First-principles data

With rev-vdW-DF2//r2SCAN+rVV10, we obtain for the reaction HI(g) → I(surface) + 1/2 H2(g) on bare Rh(111) following iodine adsorption, 4.0 × 10¹⁴ cm⁻² I added (surface unit cell of 0.75 nm²) (remark: r2SCAN+rVV10 missed its lab check; r2SCAN+rVV10's magnetism here may be an artefact) an integral reaction energy at this coverage, averaged from zero coverage of -2.19 eV. With r2SCAN on HSE06 geometries, we obtain for Ca substituting for Ga adjacent to an interstitial F atom in GaN (charge -1, spin 1/2, about C1 symmetry, nucleus: Ga with 4 N at 1.89 to 1.94 Å, 1.89 Å from the atom with the most spin) a ⁶⁹Ga nuclear quadrupole coupling eQV_zz/h of 17.9 MHz and a net spin within the atom's Voronoi cell of -0.003 electrons. With RPBE ΔSCF on r2SCAN+rVV10 geometries, we obtain for a C atom (bonded to 2 H and 2 C; one of 2 alike) of intact adsorbed BuSH on clean C54-TiSi2(001) (at a coverage of 0.64/nm²) (remark: not checked against measurements; the thin slab distorts; the surface is metastable, as it has a lower form; the hole is probably overscreened in this small cell) a core-level C 1s binding-energy shift (relative to C bonded to 2 H and 2 C in gaseous BuSH, the lower in binding energy of 2 such, after adding the adsorbate-free surface's work function) of -1.21 eV. With r2SCAN-D4//ωB97X-D3(BJ), we obtain for gaseous CuCp(NCMe) (name: (acetonitrile)(cyclopentadienyl)copper) (remark: not checked against measurements; the ion may have a lower form) an adiabatic EA with rearrangement of the anion of 0.28 eV. Calculations on Sc at the Σ13 (431)[-111] symmetric tilt grain boundary in bcc Mo (one solute atom per 1.01 nm²) with PBEsol (remark: only its sign in r2SCAN was checked against measurements) yield a ΔW_sep per solute atom (Rice-Wang), solute at the most stable site of either fracture surface, negative for embrittlement of -0.63 eV. Calculations on Ge substituting for Zr adjacent to Y substituting for Zr in monoclinic ZrO2 (#14) (charge 0, spin 1/2, about C1 symmetry, nucleus: Ge with 6 O at 1.86 to 2.02 Å, part of the defect, 2.87 Å from the atom with the most spin) with r2SCAN on HSE06 geometries (remark: a lower, rearranged state exists; the isotropic part lacks core polarization) yield an a_iso(⁷³Ge) of 5.43 MHz and an anisotropic ⁷³Ge hyperfine coupling constant b (A∥ = a + 2b) of 0.21 MHz. Calculations on a near-interface hydrogen interstitial in a-HfO2/ML-MoS2 (inside the amorphous HfO2 film, 4.3 Å off interface 1, +1 state bonded to 1 hafnium and 1 oxygen, -1 state bonded to 2 hafnium) with HSE06+D3(BJ) (remark: one site in one model; a metastable level; its depth differs with its charge; this method missed its lab check; includes rebonding) yield a total mass-weighted displacement, 0/-1 of 8.5 amu^½ Å. Calculations on an interstitial Ar atom in hexagonal Ti5Si3 (#193) (Ar partial pressure 1 bar, compound phases not considered) with RPBE on rescaled r2SCAN geometries (remark: not checked against measurements) yield a log10 of the argon solubility (atoms per host atom) at 100 °C of -80.6, a log10 of the argon solubility (atoms per host atom) at 400 °C of -48.0 and a log10 of the argon solubility (atoms per host atom) at 800 °C of -32.9. With PBEsol on HSE06 geometries, we obtain for Sb substituting for Y in bixbyite Y2O3 (charge -3, spin 1/2, on the Y site with 6 O at a mean 2.28 Å, about C2 symmetry, nucleus: O with 3 Y at 2.20 to 2.23 Å, 3.26 Å from the atom with the most spin, mean of 2 alike) (remark: this charge is never the stable one) a ¹⁷O isotropic hyperfine coupling constant of -11.5 MHz, an axial component of the ¹⁷O hyperfine tensor, (A∥ − A_iso)/2 of -3.41 MHz, a ¹⁷O C_Q of -0.69 MHz and a net spin within the atom's Voronoi cell of 0.030 electrons. Calculations on an O atom (bonded to 3 Hf at 2.02 to 2.15 Å; 0.5 Å from the defect's centre; 2.3 Å into the amorphous HfO2 from the interface) at an O vacancy (charge +2; 1.9 Å into the amorphous HfO2 from the interface) in a stack of amorphous HfO2 on amorphous InGaZnO4 with HSE06 ΔSCF (remark: atoms' shifts narrowly missed their lab check; one small model of the interface; includes a wider rearrangement of the stack; atoms move off their sites; the defect has rebonded away from its first site) yield an E_B(O 1s, with defect) − E_B(O 1s, same atom without defect) of 1.13 eV. With HSE06 (relaxed in HSE06), we obtain for Cl on O's site in amorphous In-Ga-Zn oxide (In:Ga:Zn = 5:1:6) (at an O site originally bonded to Ga at 1.87 Å, Zn at 2.02 Å, Zn at 2.10 Å, Zn at 2.14 Å) (remark: a learned potential made the glass; not checked against measurements; one site in one model; one of its charges may have a lower form; may include the glass's own relaxation; includes a lasting rearrangement of the glass) a (1+/1-) level's depth below the conduction band minimum of -1.03 eV. Calculations on a neutral Al atom on Ga's site in clean (110) face of GaSb (surface cell area 1.58 nm²) with r2SCAN+rVV10 yield a QTAIM charge of the Al atom in the top atomic layer of 1.63 e, a net atomic charge of Al from Bader analysis, second layer of 1.78 e, a Bader charge of the Al atom in the third atomic layer of 1.82 e, a net Bader charge on the Al atom, fourth atomic layer of 1.83 e and a Bader charge of the Al atom in the sixth atomic layer of 1.83 e.